learned potential, on a structure that it relaxed and DFT didn't predicts that an In₁₃Cd₂Ag₃Ni₆(0001) slab (space group P3m1, trigonal) (slab: large) has a MLIP adsorption energy of C (MLIP-relaxed structure, no DFT relaxation) of 4.46 eV, an adsorption energy of CH₃ predicted by a machine-learned interatomic potential on its own optimized structure, with no DFT optimization of 0.64 eV and a MLIP adsorption energy of C relative to that of CH₃ (MLIP-relaxed structure, no DFT relaxation) of 3.82 eV.

learned potential, on a structure that it relaxed and DFT didn't predicts that a Pd₃Se₂(101̄1) slab (space group R32, rhombohedral) (slab: large) has a MLIP adsorption energy of C (MLIP-relaxed structure, no DFT relaxation) of 3.46 eV, an adsorption energy of CH₃ predicted by a machine-learned interatomic potential on its own optimized structure, with no DFT optimization of 1.04 eV and a MLIP adsorption energy of C relative to that of CH₃ (MLIP-relaxed structure, no DFT relaxation) of 2.42 eV.

learned potential, on a structure that it relaxed and DFT didn't gives the (111) surface of NiPtSi2 (space group P21/m) a MLIP adsorption energy of C (MLIP-relaxed structure, no DFT relaxation) of 2.79 eV, a MLIP adsorption energy of O (MLIP-relaxed structure, no DFT relaxation) of -1.19 eV and a carbon adsorption energy minus oxygen adsorption energy from a machine-learning force field (MLFF), on an MLFF-optimised structure not optimised by DFT of 3.99 eV.

learned potential, on a structure that it relaxed and DFT didn't predicts that a Pd₅Se₄(102̄) slab (space group P2₁/c, monoclinic) (slab: large) has a MLIP adsorption energy of C (MLIP-relaxed structure, no DFT relaxation) of 3.36 eV, an adsorption energy of CH₃ predicted by a machine-learned interatomic potential on its own optimized structure, with no DFT optimization of 0.39 eV and a MLIP adsorption energy of C relative to that of CH₃ (MLIP-relaxed structure, no DFT relaxation) of 2.98 eV.

learned potential, on a structure that it relaxed and DFT didn't gives the (110) surface of Mo3Si4 (space group I4/mmm) (slab: large) a MLIP adsorption energy of C (MLIP-relaxed structure, no DFT relaxation) of 1.96 eV, a MLIP adsorption energy of O (MLIP-relaxed structure, no DFT relaxation) of -0.82 eV and a carbon adsorption energy minus oxygen adsorption energy from a machine-learning force field (MLFF), on an MLFF-optimised structure not optimised by DFT of 2.77 eV.